RhAu2Zn3 (P4/mmm), V_Zn^0 defect (14-fold site), 24-site supercell / DFT (r2SCAN) / average displacement of first-nearest-neighbor atoms away from the defect site -0.032 Å / greatest distance moved by any host atom 0.055 Å
CrNi7 (P-6m2), Au substituting for Ni (site 3 of 3), 1 in 21 / DFT (r2SCAN) / N(E) within ~0.4 eV of E_F 1.291 states/eV per atom / spin polarisation of the electronic states near the Fermi level -32.32 % / total spin moment per cell 21.13 Bohr magnetons / largest atomic spin magnetic moment 2.799 Bohr magnetons
MgLaPdAg (R3m) / DFT-PBEsol / wavenumber of the lowest-lying optical phonon at the Brillouin zone centre (negative if imaginary) 84.42 cm⁻¹
V2AlC (vanadium aluminium carbide), (11-20)-oriented slab, thickness t ≈ 7 Å (ordered-cell indices), Si substitution at the outermost Al sites / DFT (r2SCAN) / work function Φ 3.78 eV
Na3Sr3Sb2Bi (P-62m), (10-10) surface, 21.3 Å film / MS1 (remark: doubtful: it includes the strain energy of another functional's geometry) / surface energy per unit area 0.62 J m-2
CdZn3Te4 (P1) / hybrid DFT (HSE06) / calculated width of the largest electronic gap close to E_F 1.900 eV / calculated energy gap between occupied and unoccupied states 1.900 eV
Mg3Ni4P4 (C2/m) / r2SCAN+rVV10 / N(E) within ~0.4 eV of E_F 0.395 states/eV per atom
AgTaS3 (Cmcm), Mg substituting for Ag, 1 in 6 / hybrid DFT (HSE06) / N(E) within ~0.4 eV of E_F 0.121 states/eV per atom
SrNiAgGe (P4/nmm) / PET-OMat-S (machine-learned potential) / modulus of rigidity (Hill average) 18.74 GPa / Young's modulus E in the Hill approximation 49.55 GPa / C11 80.38 GPa / C12 24.97 GPa / C13 36.72 GPa / C33 61.57 GPa
Ti2Nb3N5(001) surface (C2/m), 9.7 Å thick film / DFT-PBEsol / surface energy per unit area 2.05 J m-2
Zr4SnC2Se (P-6m2) / DFT (r2SCAN) / lattice parameter a 3.432 Å / c lattice constant 13.59 Å
GeSb2Te4 (R3m), Fe substituting for Sb (site 2 of 2), 1 in 8 / rVV10 (remark: doubtful: the moment doesn't fit the electron count, so bands are partly filled on this k-mesh) / total spin moment per cell 3.934 Bohr magnetons / largest atomic spin magnetic moment 3.223 Bohr magnetons
Y6Rh2Al5InGe4 (Amm2) / DFT-PBEsol / volume 19.5 Å³/atom
NaInSi2O6 (C2/c), B substituting for Si, 1 in 8 / DFT (r2SCAN) / total spin moment per cell 1 Bohr magnetons / largest atomic spin magnetic moment 0.600 Bohr magnetons
IrNiSe4 (C2/m) / r2SCAN-L / N(E) within ~0.2 eV of E_F 0.400 states/eV per atom
ZnGa2O4 (Imma), neutral Zn vacancy, 28-atom cell / r2SCAN+rVV10 / total spin moment per cell 2 Bohr magnetons / largest atomic spin magnetic moment 0.247 Bohr magnetons
Sc3Pd7(100) surface (C2/m), 21.1 Å thick film / MACE-MPA-0 (machine-learned potential) / surface energy per unit area 1.33 J m-2
InAl4N2P3 (R3m), As_P defect (site 2 of 3), with 4.76% arsenic / HISS (remark: doubtful: the cell isn't fully relaxed) / calculated width of the largest electronic gap close to E_F 0.993 eV / calculated energy gap between occupied and unoccupied states 0.993 eV
CaY2Al9 (R-3m), W_Ca defect, 1 out of 4 / DFT (r2SCAN) (remark: doubtful: the result may have an error that comes from the set-up or the analysis) / ⟨d⟩ from the doped site to its 20 NNs 3.470 Å
Ta2CrS6 (C2/m), neutral S vacancy (next to 2 Cr and 1 Ta), 36-atom cell, from the pure elements / r2SCAN+rVV10 / E_f 2.68 eV
CuAl2-type AgIn2, W_Ag defect, 1 out of 8 / hybrid DFT (HSE06) (remark: doubtful: it includes the strain energy of another functional's geometry) / substitutional energy 2.66 eV
Ba2Sr3CaO6 (C2) / MACE-MPA-0 (machine-learned potential) / modulus of rigidity (Hill average) 46.82 GPa / Young's modulus E in the Hill approximation 116.8 GPa / largest normal-mode wavenumber at the simulation cell's Brillouin-zone center 402.8 cm⁻¹ / excess enthalpy over a mechanical mixture of C2/m Sr5CaO6 and C2/m Ba5CaO6 19.70 meV per atom / Poisson's ratio from the Hill-averaged bulk and shear moduli 0.248 / polycrystalline longitudinal sound velocity 5.252 km s⁻¹
Al3Ga3P5As (P1) / GFN1-xTB (tight binding) / volume 22.0 Å³/atom
Hf2SnS6, V_Hf^0 defect in a sheet, 36-site supercell / r2SCAN+D3(BJ)-ATM / ionization energy 6.73 eV
HfPd6Ag (P4/mmm), Cu_Ag defect, 1 out of 4 / DFT (r2SCAN) / substitutional energy 0.07 eV
ordered Ag3Ga0.5Al0.5 (P4/mmm), Li_Ag defect (next to 8 Ag and 4 Ga), 1 out of 24 / DFT (r2SCAN) / N(E) within ~0.4 eV of E_F 0.282 states/eV per atom
VIr2TeSe5 (Cm) / DFT (r2SCAN) / N(E) within ~0.4 eV of E_F 0.427 states/eV per atom / spin polarisation of the electronic states near the Fermi level 24.89 % / largest atomic spin magnetic moment 1.961 Bohr magnetons
Na2CdBr4 (Cmmm), V_Na^0 defect, 28-site supercell / hybrid DFT (HSE06) / calculated energy gap between occupied and unoccupied states 0.000 eV / total spin moment per cell 1 Bohr magnetons / largest atomic spin magnetic moment 0.133 Bohr magnetons
HfTi2Te6, V_Hf^0 defect in a sheet, 36-site supercell / WC / work function Φ 5.12 eV
Ca2GaGeAs (P21/m), (010) surface, 4.1 Å film / HSE12 (remark: doubtful: it includes the strain energy of another functional's geometry) / surface energy per unit area 0.65 J m-2
Sn2Te3 (R-3m) / MS1 / calculated band gap 0.00 eV
Ca3Zn(010) surface (Pnma), 14.9 Å thick film / vdW-DF-cx (remark: doubtful: it includes the strain energy of another functional's geometry) / surface energy per unit area 0.85 J m-2